Within DFT-r2SCAN, NiBa3O4 (R-3c) (-1% uniaxial strain along [0001]) is found to have a magnetic moment per atom of 0.2 μB/atom.
Within HSE03, AuNi4Mn (P-1) (on the lattice of MnPd4Au) is found to have a magnetic moment per atom of 0.6 μB/atom.
Within DFT-r2SCAN, MnCo2Fe3 (P-3m1) is found to have a magnetic moment per atom of 2.5 μB/atom.
RhRb3O4 (I4/mmm) (-3% uniaxial strain along [100]) was studied in DFT-HSE06, where its magnetic moment per atom equals 0.2 μB/atom.
Within DFT-HSE06, VPbF6 (R-3) is found to have a magnetic moment per atom of 0.1 μB/atom.
Within DFT (LDA), C18H19Br2FeN6O3S2 (Cc) is found to have a magnetic moment per atom of 0.1 μB/atom.
IrLa6O12 (R-3) (+3% biaxial strain in the (0001) plane) was studied in PBEsol+SOC, where its magnetic moment per atom equals 0.1 μB/atom.
Within DFT-HSE06, NiIrCoTa (Pmmm) is found to have a magnetic moment per atom of 0.3 μB/atom.
Within rMS-RPBEl, PtFe3Hf4 (Pmmm) (spins ferromagnetic) is found to have a magnetic moment per atom of 0.2 μB/atom.
Fe8Zn (I4/mmm) was studied in DFT-r2SCAN, where its magnetic moment per atom equals 2.3 μB/atom.
Within WC, PdNi2Co (P4/mmm) (on the lattice of CoPt2Pd) is found to have a magnetic moment per atom of 0.9 μB/atom.
Within DFT-r2SCAN, Fe3CoPtNi7 (Pmmm) (+1% biaxial strain in the (001) plane) is found to have a magnetic moment per atom of 1.4 μB/atom.